Crystal	Symmetry	System	experiment	Functional	Remark	Result
LaP2Sb	Cm	Ba incorporated on the La sublattice (Ba_La), with 16.7% barium	-	GAM	-	calculated widest gap near the Fermi level 0.233 eV; calculated gap between filled and empty levels 0.000 eV
Ag6SiSO8	I41/amd	Zr substituting for Ag (5-fold site), 1 in 12	-	r²SCAN	-	calculated widest gap near the Fermi level 0.529 eV; calculated gap between filled and empty levels 0.000 eV
zinc orthogermanate (Zn2GeO4)	I4_1/amd	In incorporated on the Ge sublattice (In_Ge), 1 of 4 replaced	undoped Zn2GeO4 (willemite, R-3): band gap 4.6 eV	HSE06	-	calculated widest gap near the Fermi level 2.298 eV; calculated gap between filled and empty levels 0.000 eV; net spin moment of the cell 1 μB; largest spin moment on one atom 0.137 μB
Li2Na2NpO5	Cm	-	-	HSE06	doubtful	calculated widest gap near the Fermi level 3.959 eV
CuAl2Se3I	Cm	-	-	r2SCAN+D3(BJ)	-	calculated widest gap near the Fermi level 1.606 eV; calculated gap between filled and empty levels 1.606 eV
Cd2MgS3	P3m1	-	-	r²SCAN	-	calculated widest gap near the Fermi level 1.960 eV; calculated gap between filled and empty levels 1.960 eV
Ca2CrO7P	Cm	neutral missing O atom (V_O) (site 2 of 5), 33-atom supercell	-	HSE06	doubtful	calculated widest gap near the Fermi level 2.231 eV
In4S3Se3	Pm	Sn incorporated on the In sublattice (Sn_In) (site 3 of 8), 1 of 16 replaced	-	HSE06+D3(BJ)	doubtful: this method may have relaxed the cell to another structure than the given one	calculated widest gap near the Fermi level 0.641 eV
C4LaN8RbSi	I-4	neutral missing N atom (V_N) (2-fold site), 30-atom supercell	-	HSE06	-	calculated widest gap near the Fermi level 3.180 eV; calculated gap between filled and empty levels 1.538 eV; net spin moment of the cell 1 μB; largest spin moment on one atom 0.198 μB
GeHfNi	F-43m	-	-	DD-r2SCANH	-	calculated widest gap near the Fermi level 0.869 eV; calculated gap between filled and empty levels 0.869 eV
dithallium triselenide (Tl2Se3)	P-1	As incorporated on the Se sublattice (As_Se) (site 2 of 2), 1 of 18 replaced	-	DD-RSH-CAM	doubtful	calculated widest gap near the Fermi level 0.287 eV; calculated gap between filled and empty levels 0.287 eV
Al4As7GaIn2	R3m	neutral native Ga interstitial (Ga_i), 42-atom supercell	-	GGA-PBEsol	doubtful: it relaxed to a cell whose proportions differ from the given one's by over 8%	calculated widest gap near the Fermi level 0.465 eV; calculated gap between filled and empty levels 0.000 eV
Cs2I6LiY	Fm-3m	neutral missing Li atom (V_Li), 40-atom supercell	-	r²SCAN	doubtful: the moment doesn't fit the electron count, so bands are partly filled on this k-mesh	calculated widest gap near the Fermi level 3.444 eV; calculated gap between filled and empty levels 0.000 eV
Cd2MgSSe2	Cmc2_1	Bi incorporated on the Se sublattice (Bi_Se), 1 of 12 replaced	-	GW (G₀W₀@r2SCAN)	doubtful	calculated widest gap near the Fermi level 0.751 eV; calculated gap between filled and empty levels 0.751 eV
Cu2CoSiO5	C2/m	Fe substituting for Co, 1 in 4	-	r²SCAN	-	calculated widest gap near the Fermi level 0.441 eV; calculated gap between filled and empty levels 0.000 eV
magnesium selenite (MgSeO3)	Pnma	-	-	TM	-	calculated widest gap near the Fermi level 4.247 eV; calculated gap between filled and empty levels 4.247 eV
PbSn2ZnS4	P1	Ga substituting for Zn, 1 in 4	-	r2SCAN+rVV10	-	calculated widest gap near the Fermi level 0.960 eV; calculated gap between filled and empty levels 0.000 eV
BeHg6Te7	R3	Ga substituting for Hg (site 1 of 2), 1 in 12	-	HSE06	-	calculated widest gap near the Fermi level 0.322 eV; calculated gap between filled and empty levels 0.000 eV
Hf3S8Sr2	C2/m	Br incorporated on the S sublattice (Br_S) (site 1 of 3), 1 of 16 replaced	-	r²SCAN	-	calculated widest gap near the Fermi level 2.134 eV; calculated gap between filled and empty levels 0.000 eV
SnB2TiO6	R-3	-	-	optB88-vdW	-	calculated widest gap near the Fermi level 1.976 eV; calculated gap between filled and empty levels 1.976 eV
Ba4SbBr5	C2/m	Te substituting for Br (3-fold site), 1 in 15	-	LDA	-	calculated widest gap near the Fermi level 1.571 eV; calculated gap between filled and empty levels 0.000 eV
MgZn6S7	R3m	As substituting for S (site 7 of 7), 1 in 21	-	MS-PBEl	-	calculated widest gap near the Fermi level 1.519 eV
MnN4H8Cl2	C2/m	neutral Mn-on-Cl antisite, 30-atom cell	-	r²SCAN	-	calculated widest gap near the Fermi level 0.963 eV; calculated gap between filled and empty levels 0.719 eV
Ge3SiC4	P-6m2	neutral Si vacancy, 32-atom cell	-	optB88-vdW	-	calculated widest gap near the Fermi level 0.599 eV; calculated gap between filled and empty levels 0.000 eV